monoclinic CSi3 in P2/m
functional: GFN1-xTB (tight binding)
mean atomic volume: 16.4 Å³/atom

Ge3Si in P-4m2, at 6 GPa
functional: PBEsol
remark: doubtful
isotropic average of the lattice thermal conductivity tensor at room temperature: 40.30 W/m·K
lattice contribution to the thermal conductivity normal to the c axis at room temperature: 42.78 W/m·K
lattice thermal conductivity parallel to c (300 K): 35.32 W/m·K
isotopically pure lattice thermal conductivity κ_pure at room temperature, averaged over x, y and z: 45.16 W/m·K